Simulation summary

α-antimony telluride | rev-vdW-DF2 | elastic constant C33 41.4 GPa | elastic constant C44 28.9 GPa | elastic constant C66 28.4 GPa